Calculated properties

r2SCAN+rVV10 predicts that the band of the O-H stretch of OH bonded to Ru (one mode per cell) at the reacting site after the step O-Ru(C5H5)* + H2O → O-Ru(OH)* + CpH (earlier: RuCp2 binds at O-H and loses Cp as CpH) on α-cristobalite SiO2(101) surface with 4.9 single silanol groups per nm² (cell area 1.6 nm²) (remark: the product may have lower forms) has an average length of the bonds undergoing the stretching vibration of 0.966 angstrom and a longitudinal Cartesian force constant between the bonded atoms of 47.8 eV/Å².